First-principles data

Within DD-PBE0 on HSE06 geometries, an Y_{i} center in diamond cubic elemental silicon (space group Fd-3m) (charge +2, spin 1/2, about C3v symmetry, nucleus: Si with 4 Si at 2.33 to 2.54 Å and 1 Y at 2.87 Å, 2.87 Å from the atom with the most spin, mean of 3 alike) (remark: the isotropic part lacks core polarization) is found to have an isotropic ²⁹Si hyperfine parameter A_iso of -4.53 MHz and an axial component b of the ²⁹Si hyperfine tensor (A∥ = a + 2b) of -7.90 MHz.
A vacancy of C next to interstitial H in 4H-SiC (space group P63mc) (4H polytype, charge 0, spin 1/2, on the quasi-cubic site of C, about Cs symmetry, nucleus: Si with 4 C at 1.88 to 1.91 Å, 6.25 Å from the atom with the most spin) was studied in DD-PBE0 on HSE06 geometries (remark: the isotropic part lacks core polarization), where its isotropic ²⁹Si hyperfine parameter A_iso equals -16.8 MHz and its axial component b of the ²⁹Si hyperfine tensor (A∥ = a + 2b) equals -1.95 MHz.